Crystal, System, Functional, Remark, Result
gallium mononitride (GaN), "defect pair of a Mg-on-Ga substitution and a B-on-Ga substitution, q = -1", r2SCAN, -, Bader charge on a single N atom at 3.5 Å from the defect centre -1.72 e; 2-atom average of the Ga net atomic charge (Bader) at 3.6 Å from the defect center 1.61 e; 3-atom average of the Ga net atomic charge (Bader) at 4.1 Å from the defect center 1.60 e; 2-atom average of the Ga net atomic charge (Bader) at 4.2 Å from the defect center 1.61 e
amorphous Ta2O5 surface with an OH density of 4.7 nm⁻², "reaction O-[C4H12NSi]* + HfCl4 → O-HfCl3* + [C4H12NSi]Cl at a full inhibitor layer of bis(dimethylamino)dimethylsilane (bound by SiMe2(NMe2)2 + H* → SiC4H12N* + C2H7N; 3.1 per nm²), less one molecule per cell,, in-plane cell area 1.27 nm²", r2SCAN+rVV10, not checked against measurements; one patch of a glass that a learned potential made; other bonds change too; the slab has a lower form, "reaction energy to the fully separated products, referenced to the separated reactants -0.87 eV"